compound	symmetry	theory	conduction-band effective mass [m0]
InLuYF$_{7}$	Amm2	optB88-vdW	0.99